DFT results

Q: What does transition-state theory on r2SCAN+rVV10 give for the reaction O-H* + MoCp2H2 → O-MoH2(C5H5)* + CpH (MoCp2H2 = bis(cyclopentadienyl)dihydridomolybdenum) on methylated amorphous SiO2 (a model of SiOCH), with 2.8 Si-CH3 and 1.4 OH per nm² (1.45 nm² cell, gas at 10 Pa) (remark: this method missed its lab check on sticking probabilities; one patch of a glass that a learned potential made; the slab may have a lower form)?
A: The common logarithm of the net per-site reaction rate in s⁻¹ at 150 °C, competition from other reactions ignored is -13.4, the common logarithm of the net per-site reaction rate in s⁻¹ at 250 °C, competition from other reactions ignored is -11.2, the common logarithm of the net per-site reaction rate in s⁻¹ at 350 °C, competition from other reactions ignored is -9.6 and the common logarithm of the net per-site reaction rate in s⁻¹ at 450 °C, competition from other reactions ignored is -8.5.